DFT results

Crystal; Space group; Case; Functional; Remark; Result
tetragonal AsAuLa; #109; -; AM05+SOC; -; N(E) within ~0.2 eV of EF 0.576 states/eV per atom
tetragonal AuPd2V; #123; -; TM; -; "N(E) within ~0.2 eV of EF 0.863 states/eV per atom; avg. Fermi velocity vF 4.158 10⁵ m/s"
cubic AuCu4Sc; #216; on the lattice of ScNi4Au; TASK; -; N(E) within ~0.2 eV of EF 0.506 states/eV per atom
SnCN2; P63/mmc; -; PBEsol+SOC; -; N(E) within ~0.2 eV of EF 0.057 states/eV per atom
hexagonal Ga2PtRhTi2; #187; +0.8% biaxial strain in the (0001) plane; LAK; -; N(E) within ~0.2 eV of EF 0.544 states/eV per atom
tetragonal Cu2Sc3Zr; #123; +2.4% biaxial strain in the (001) plane, other dimensions held; HSE06; -; "N(E) within ~0.2 eV of EF 0.787 states/eV per atom; E(ε) − E(0) 13.10 meV atom⁻¹; average in-plane stress (tensile positive) 4.189 GPa"
HfPdCuIn; F-43m; +4.5% biaxial strain in the (110) plane, other dimensions held; LDA (VWN); -; "N(E) within ~0.2 eV of EF 0.446 states/eV per atom; avg. Fermi velocity vF 4.946 10⁵ m/s"
NiAu2In; P4/mmm; -; PBEsol; -; "N(E) within ~0.2 eV of EF 0.569 states/eV per atom; avg. Fermi velocity vF 5.829 10⁵ m/s"
tetragonal SSeZn2; #141; at 2 GPa; PBEsol+D3(BJ); -; N(E) within ~0.2 eV of EF 0.298 states/eV per atom
TaCrSiC3; P3m1; on the lattice of TaMoSiC3; r2SCAN; -; "N(E) within ~0.2 eV of EF 0.329 states/eV per atom; spin polarization near the Fermi level -45.48 %; maximum local spin moment 2.156 μB"
tetragonal Fe2MnNZn; #123; +1% biaxial strain in the (110) plane; LDA; -; "N(E) within ~0.2 eV of EF 1.019 states/eV per atom; spin polarization near the Fermi level -19.93 %; maximum local spin moment 2.450 μB"
monoclinic Se4Sn2TaTe2; #12; +1% biaxial strain in the (001) plane; optB86b-vdW; -; N(E) within ~0.2 eV of EF 0.504 states/eV per atom
orthorhombic AsMn5; #65; on the lattice of Co5As; PBEsol; doubtful; "N(E) within ~0.2 eV of EF 0.896 states/eV per atom; spin polarization near the Fermi level 4.75 %; maximum local spin moment 2.146 μB"
rhombohedral CuEu2Zn; #160; -; rVV10+SOC; -; "N(E) within ~0.2 eV of EF 2.001 states/eV per atom; maximum local spin moment 6.581 μB; maximum on-site orbital magnetic moment (absolute value) 0.313 μB"
rhombohedral Hf2InS; #160; on the lattice of Ti2InS; PBEsol; -; "N(E) within ~0.2 eV of EF 0.407 states/eV per atom; avg. Fermi velocity vF 4.958 10⁵ m/s; orientationally averaged unscreened plasma frequency 4.157 eV; ab-plane unscreened plasma frequency 4.745 eV; unscreened plasma frequency along c 2.608 eV; directionally averaged resistivity–mean free path product 15.01 10⁻¹⁶ Ω m²"
cubic BaFeO3; #221; +2.4% biaxial strain in the (111) plane, other dimensions held; r2SCAN; -; "N(E) within ~0.2 eV of EF 0.139 states/eV per atom; spin polarization near the Fermi level 71.60 %; maximum local spin moment 3.467 μB; E(ε) − E(0) 16.41 meV atom⁻¹; average in-plane stress (tensile positive) 8.442 GPa"
Zn2Al; Cmmm; on the lattice of Ag2Al; optB86b-vdW; -; N(E) within ~0.2 eV of EF 0.334 states/eV per atom
cubic MgNY3; #221; -; SCAN+rVV10; -; N(E) within ~0.2 eV of EF 1.029 states/eV per atom
rock salt lanthanum monoxide; #225; +1.5% biaxial strain in the (001) plane; HSE06; -; "N(E) within ~0.2 eV of EF 0.415 states/eV per atom; avg. Fermi velocity vF 8.744 10⁵ m/s"
Hf3Si2; P4/mbm; +0.5% biaxial strain in the (001) plane; r2SCAN; -; "N(E) within ~0.2 eV of EF 0.645 states/eV per atom; E(ε) − E(0) 0.836 meV atom⁻¹; average in-plane stress (tensile positive) 1.353 GPa"
BaTaP2; R-3m; -; LDA; -; "N(E) within ~0.2 eV of EF 0.557 states/eV per atom; avg. Fermi velocity vF 4.304 10⁵ m/s"
NbGe2; Fddd; -; r2SCAN; -; "N(E) within ~0.2 eV of EF 0.339 states/eV per atom; orientationally averaged unscreened plasma frequency 3.650 eV; directionally averaged resistivity–mean free path product 20.43 10⁻¹⁶ Ω m²"
tetragonal Co2GaHf; #123; -; BLYP; -; "N(E) within ~0.2 eV of EF 0.732 states/eV per atom; avg. Fermi velocity vF 2.774 10⁵ m/s"
tetragonal AlRu2Sc3; #123; on the lattice of MgSc3Ru2; PBEsol+SOC; -; N(E) within ~0.2 eV of EF 0.545 states/eV per atom